Computed values

Compound & Symmetry & Case & Method & Remark & Result \\
\hline
B2CS & I-42d & - & DFT-PBEsol & - & elastic constant C13 108.0 GPa; elastic constant C33 478.2 GPa; elastic constant C44 249.4 GPa; Poisson's ratio (Hill average) 0.130; longitudinal speed of sound in a polycrystal 12.79 km/s; transverse speed of sound in a polycrystal 8.341 km/s \\
Ca4Te3O & Pm-3m & - & SOGGA & - & hole mass (harmonic mean over directions) 0.472 m_e; shear modulus (Hill average) 28.73 GPa; Young's modulus (Hill average) 71.14 GPa; highest zone-centre vibration of the computed cell 234.8 cm⁻¹; Poisson's ratio (Hill average) 0.238; longitudinal speed of sound in a polycrystal 4.466 km/s \\
Cu3K2CsAs2 & R-3m & - & DFT-PBEsol & - & hole mass (harmonic mean over directions) 0.605 m_e; shear modulus (Hill average) 14.88 GPa; Young's modulus (Hill average) 37.61 GPa; elastic constant C11 44.44 GPa; elastic constant C12 14.12 GPa; elastic constant C13 19.74 GPa \\
InAuS2 & R-3m & -1% strain applied along the [0001] axis & DFT-HSE06 & - & calculated band gap 1.89 eV \\
stannite CdCu2SiTe4 & - & - & DFT-r2SCAN & without LO-TO splitting & highest zone-center phonon frequency 351 cm-1 \\
HgMg3Te4 & P-43m & at 8 GPa & DFT-HSE06 & - & calculated band gap 2.23 eV \\
YKS2 & R-3m & +2% equibiaxial strain in (11-20), other strain components zero & DFT-PBEsol & - & static dielectric constant 12.8 \\
Sr3BaS4 & P4/mmm & - & WC & doubtful: it includes the strain energy of another functional's geometry & formation energy -2.32 eV/atom \\
Ni5Sb & Cmmm & - & DFT-r2SCAN & - & lowest optical phonon at the zone centre (negative if imaginary) 139.8 cm⁻¹ \\
AuAgY2Te & P-6m2 & at 6 GPa & DFT-HSE06 & - & lowest optical phonon at the zone centre (negative if imaginary) 50.00 cm⁻¹ \\
Ba2Cd2Cu4ZnHg & C222 & - & DFT-PBEsol & - & longitudinal speed of sound in a polycrystal 3.167 km/s; transverse speed of sound in a polycrystal 1.473 km/s; elastic Debye temperature 177.5 K \\
Zn5S2SeTe2 & Cm & - & DD-r2SCANH+SOC & - & calculated band gap 2.24 eV \\